{"formula": "diffusion of the interstitial O along the coincidence interface of tetragonal MoSi2(110) with Ti-terminated TiN(111)", "case": "domain-matched at 4:9 surface unit cells, 0.1° twist, TiN carrying strains of 0.9% and 0.6%", "xc": "PBEsol", "remark": "the same calculation in r2SCAN missed its lab check; an idealized interface", "segregation energy from the same defect in bulk MoSi2 (negative if bound) [eV]": -3.58}